Simulation summary

Formula & Case & Method & Remark & Activation energy from the adsorbed state [eV] & Relative energy of the transition state (zero = separated reactants) [eV] & ΔE‡_rev (adsorbed products) [eV] \\
\hline
zinc-blende ZnS(110) bearing a full H$_2$S layer (one per top Zn) that is one-third dissociated to SH and H & reaction S-H* + SiH3(NiPr2) → S-SiH3* + HNiPr2 (first ligand exchange), 1.22 nm² cell & rev-vdW-DF2//r²SCAN+rVV10 & r2SCAN+rVV10 missed its lab check on barriers; a barrierless path may exist; a lower path may exist; the reference surface relaxed to a lower form & 0.40 & -0.03 & 0.54 \\